Computed values

| formula | symmetry | case | method | remark | ²⁹Si HFC Axx (principal value of smallest magnitude) [MHz] | middle principal silicon-29 HFC value by magnitude [MHz] | largest-magnitude principal component of A(²⁹Si) [MHz] |
|---|---|---|---|---|---|---|---|
| Si | - | interstitial Y (Y_i), charge +1, spin 1, about C3v symmetry, nucleus: Si with 4 Si at 2.34 to 2.54 Å and 1 Y at 2.82 Å, 2.82 Å from the atom with the most spin, mean of 3 alike | HSE06 | the ground state is unsure; the isotropic part lacks core polarization | -1.87 | 3.55 | 4.53 |
| β-Si3N4 | P6_3/m | interstitial Au (Au_i), charge -2, spin 1/2, about Cs symmetry, nucleus: Si with 4 N at 1.68 to 1.74 Å, 5.54 Å from the atom with the most spin | HSE06 | this charge is never the stable one; the isotropic part lacks core polarization | -18.6 | -18.6 | -21.8 |
| α-quartz SiO2 | P3221 | C on O's site next to Mg on Si's site, charge -1, spin 1/2, about C1 symmetry, nucleus: Si with 4 O at 1.60 to 1.63 Å, 2.9 Å from the atom with the most spin | HSE06 | the isotropic part lacks core polarization | -11.5 | -11.7 | -18.7 |
| 4H-SiC | P6_3mc | vacancy–F complex (V_C–F_C), 4H polytype, charge 0, spin 1/2, on the quasi-cubic site of C and the quasi-cubic site of C, about C1 symmetry, nucleus: Si with 3 C at 1.83 to 1.86 Å, with the most spin | HSE06 | the isotropic part lacks core polarization | -250 | -251 | -434 |